{"formula": "WMoO6", "sg": "P4mm", "case": "at 3 GPa", "xc": "SevenNet-0 (machine-learned potential)", "lowest optical phonon frequency at Γ (imaginary shown as negative) [cm^-1]": -77.57}